Relaxed structures from a DFT study of Cu at the coincidence interface of Ir(111) with β-Si3N4(0001)

They can include metastable forms and reference structures, such as a clean host or a free molecule. Learned potentials proposed many of the starting structures, and made any amorphous part.

A slab (CuIr125N96Si72, net moment 0.9 μB), relaxed in r2SCAN with the first 67 atoms held:
294
Lattice="13.5935 0 0 -6.7967 11.7723 0 0 0 34.08" pbc="T T F"
N 4.512 0.007 15.265
N 11.263 1.143 15.309
N 2.021 1.412 15.267
N 6.974 1.462 15.267
Si 5.238 1.579 15.294
N 4.63 4.959 15.343
N 0.153 5.286 15.309
N 8.916 5.365 15.309
N -2.256 8.92 15.267
N 1.944 9.202 15.343
N 6.962 9.406 15.343
Si -1.286 10.365 15.294
Si -4.009 11.622 15.294
Si -1.24 2.526 15.41
Si 9.57 3.73 15.41
Si -1.59 5.539 15.41
Si 5.612 6.444 15.424
Si 2.74 7.608 15.424
Si 5.184 9.514 15.424
N 11.308 3.931 15.517
N 4.512 7.856 15.495
Si 10.638 0.276 16.682
Si 7.883 1.437 16.733
Si 1.588 2.211 16.733
N 4.718 2.366 16.71
N 2.419 3.825 16.675
Si 4.221 4.007 16.731
Si 1.216 5.178 16.682
Si 8.479 6.34 16.682
N 6.784 6.451 16.665
N 2.16 6.59 16.665
N -4.545 8.058 16.675
Si -2.731 8.146 16.733
Si 7.99 9.528 16.731
Si 1.325 10.032 16.731
N -0.345 10.422 16.71
N 4.593 10.525 16.665
N -4.431 10.778 16.71
N 2.068 11.683 16.675
N -0.155 2.509 16.801
N 9.012 2.798 16.801
N -2.118 6.487 16.801
Ir 4.514 1.592 18.641
Ir 10.074 1.666 18.585
Ir 0.295 3.995 18.585
Ir 9.963 6.134 18.585
Ir -3.658 10.989 18.641
Ir -0.913 10.986 18.641
Ir -0.835 1.588 18.661
Ir 8.554 3.848 18.661
Ir 7.115 6.255 18.73
Ir -0.98 6.359 18.661
Ir 1.825 6.401 18.73
Ir 4.596 10.91 18.73
Ir 11.308 3.931 18.84
Ir 3.032 3.961 18.783
Ir 5.827 3.951 18.783
Ir 8.624 8.521 18.783
Ir 0.473 8.669 18.783
Ir 7.236 10.947 18.783
Ir 1.879 11.084 18.783
Ir 1.815 1.53 18.889
Ir 7.179 1.582 18.889
Ir 4.49 6.31 18.857
Ir 3.184 8.647 18.857
Ir 5.862 8.61 18.857
Ir -2.255 8.682 18.889
Cu 7.349 3.671 6.393
N 4.56 0.03 6.524
N 11.285 3.94 6.524
N 4.5 7.856 6.521
N 11.281 1.103 6.713
N 2.065 1.435 6.717
Si 5.308 1.725 6.668
N 7.008 1.784 6.734
N 4.613 4.965 6.724
N 8.607 5.191 6.741
N 0.18 5.343 6.721
N -2.273 8.931 6.721
N 6.973 9.244 6.709
N 2.048 9.303 6.709
Si 2.87 0.063 6.943
Si 9.579 3.857 6.934
Si 12.124 2.445 6.959
Si -1.402 5.378 6.965
Si 5.322 6.383 6.983
Si 2.799 7.911 6.954
Si 5.391 9.312 6.953
Si -1.485 10.314 6.956
Si 1.55 2.32 8.046
N 9.04 7.824 8.04
Si -2.792 8.045 8.048
Si 8.007 9.28 8.04
N 9.028 0.017 8.053
Si 10.791 0.206 8.055
Si 8.009 1.456 8.089
N 2.255 3.947 8.065
Si 4.019 4.107 8.072
Si 1.208 5.361 8.058
Si 8.291 6.227 8.087
N 2.297 6.797 8.147
Si 1.522 10.171 8.055
N 4.701 10.321 8.149
N -0.249 10.42 8.139
N -4.501 10.713 8.126
N -0.25 2.544 8.15
N 4.693 2.479 8.153
N 9.173 2.821 8.244
N -2.128 6.366 8.152
N 6.531 6.495 8.186
N 4.499 0.002 9.535
N 11.341 1.012 9.576
N 1.97 1.447 9.568
N 7.018 1.475 9.569
Si 5.243 1.637 9.563
Si -1.236 2.465 9.625
N -2.262 3.935 9.579
N 4.53 4.961 9.585
N 0.232 5.425 9.575
N 8.776 5.359 9.581
Si -1.532 5.561 9.629
Si 5.537 6.408 9.647
Si 2.726 7.695 9.623
N 4.508 7.868 9.56
N -2.259 8.859 9.566
N 1.974 9.296 9.571
N 7.028 9.333 9.566
Si 5.264 9.494 9.619
Si -1.252 10.329 9.601
Si -4.076 11.609 9.596
Si 9.558 3.759 9.66
N 9.047 0.007 11.014
Si 10.81 0.189 11.013
Si 8.002 1.44 11.006
Si 1.527 2.317 11.004
N -0.246 2.487 11.05
N 4.751 2.498 11.01
N 2.248 3.937 11.019
Si 4.014 4.115 11.015
Si 1.211 5.372 11.013
Si 8.319 6.238 11.02
N -2.053 6.416 11.047
N 2.243 6.82 11.042
N 9.041 7.855 11.012
Si -2.788 8.038 11.002
Si 7.998 9.291 11.01
Si 1.525 10.16 11.013
N -0.246 10.329 11.018
N 4.75 10.343 11.043
N -4.568 10.738 11.018
N 9.044 2.89 11.069
N 6.55 6.414 11.055
N 4.511 0.007 12.428
N 2.002 1.444 12.444
N 7.01 1.462 12.444
Si 5.235 1.63 12.442
N -2.273 8.887 12.442
Si -4.052 11.598 12.449
N 11.326 1.044 12.457
Si -1.244 2.493 12.495
Si 9.543 3.751 12.508
N 11.309 3.932 12.511
N 4.53 4.973 12.465
N 0.209 5.39 12.455
N 8.802 5.363 12.46
Si -1.557 5.551 12.495
Si 5.556 6.421 12.502
Si 2.749 7.668 12.494
N 4.512 7.855 12.498
N 2.008 9.284 12.461
N 6.999 9.309 12.46
Si 5.231 9.476 12.494
Si -1.244 10.342 12.45
Si 10.815 0.195 13.895
Si 8.009 1.445 13.879
Si 1.518 2.318 13.879
N -0.254 2.484 13.935
N 4.744 2.498 13.876
N 9.039 2.897 13.941
N 2.251 3.941 13.934
Si 4.033 4.118 13.906
Si 1.199 5.372 13.895
Si 8.32 6.23 13.897
N -2.046 6.414 13.934
N 6.56 6.426 13.924
N 2.249 6.798 13.919
N 9.033 7.856 13.932
Si -2.788 8.032 13.878
Si 7.986 9.308 13.904
Si 1.518 10.139 13.905
N -0.243 10.333 13.877
N 4.728 10.344 13.919
N -4.559 10.735 13.877
N 2.252 11.771 13.932
Ir 11.317 0.819 20.843
Ir 0.403 5.488 20.844
Ir 8.612 5.475 20.844
Ir 0.422 0.787 20.996
Ir 3.198 0.764 20.951
Ir 5.829 0.762 20.952
Ir 8.602 0.817 21.022
Ir -0.931 3.138 21.004
Ir 1.762 3.138 21.02
Ir 4.486 3.136 20.956
Ir 9.948 3.147 21.004
Ir 7.238 3.154 20.995
Ir -2.279 5.496 21.004
Ir 3.112 5.493 20.971
Ir 5.866 5.467 20.985
Ir -3.624 7.824 21.019
Ir -0.919 7.839 20.997
Ir 7.252 7.818 20.971
Ir 1.772 7.871 20.983
Ir 4.512 7.851 21.02
Ir -4.985 10.185 20.954
Ir 0.443 10.232 20.955
Ir 3.17 10.242 20.972
Ir 5.899 10.217 20.985
Ir -2.286 10.257 20.953
Ir 1.791 -0.001 23.196
Ir 4.512 0.003 23.216
Ir 7.23 0.009 23.179
Ir 9.955 -0.001 23.189
Ir 0.422 2.351 23.202
Ir 3.149 2.354 23.18
Ir 5.869 2.363 23.197
Ir 8.591 2.372 23.204
Ir 11.303 2.352 23.187
Ir -0.918 4.71 23.184
Ir 1.793 4.722 23.189
Ir 4.499 4.707 23.186
Ir 7.221 4.724 23.196
Ir 9.948 4.72 23.185
Ir -2.273 7.059 23.204
Ir 0.449 7.069 23.196
Ir 3.142 7.075 23.193
Ir 5.87 7.054 23.193
Ir 8.582 7.062 23.19
Ir -3.638 9.418 23.178
Ir -0.92 9.421 23.196
Ir 1.795 9.436 23.186
Ir 4.526 9.426 23.194
Ir 7.243 9.414 23.186
Ir 5.867 11.762 23.195
Ir 1.791 1.57 25.412
Ir 4.506 1.572 25.39
Ir 7.227 1.578 25.413
Ir 9.952 1.58 25.392
Ir 12.665 1.572 25.403
Ir 0.427 3.929 25.391
Ir 3.143 3.927 25.394
Ir 5.871 3.93 25.4
Ir 8.589 3.933 25.403
Ir 11.309 3.928 25.403
Ir -0.921 6.281 25.403
Ir 1.788 6.282 25.404
Ir 4.51 6.282 25.403
Ir 7.235 6.279 25.404
Ir 9.953 6.277 25.393
Ir -2.279 8.638 25.413
Ir 0.435 8.636 25.401
Ir 3.154 8.639 25.401
Ir 5.874 8.636 25.402
Ir 8.597 8.629 25.395
Ir -3.639 10.988 25.391
Ir -0.924 10.999 25.39
Ir 1.797 11.002 25.395
Ir 4.514 10.998 25.404
Ir 7.23 10.991 25.4
Ir 0.436 0.785 27.582
Ir 3.156 0.786 27.575
Ir 5.869 0.786 27.576
Ir 8.59 0.795 27.574
Ir 11.305 0.787 27.575
Ir -0.929 3.146 27.576
Ir 1.787 3.139 27.573
Ir 4.513 3.146 27.56
Ir 7.228 3.143 27.579
Ir 9.953 3.146 27.577
Ir -2.284 5.491 27.577
Ir 0.439 5.495 27.576
Ir 3.149 5.498 27.569
Ir 5.871 5.494 27.576
Ir 8.591 5.501 27.576
Ir -3.638 7.85 27.573
Ir 7.232 7.848 27.569
Ir -0.926 7.855 27.579
Ir 1.79 7.852 27.575
Ir 4.513 7.852 27.576
Ir -5.006 10.206 27.56
Ir -2.284 10.209 27.578
Ir 0.437 10.205 27.56
Ir 3.155 10.209 27.569
Ir 5.876 10.21 27.575
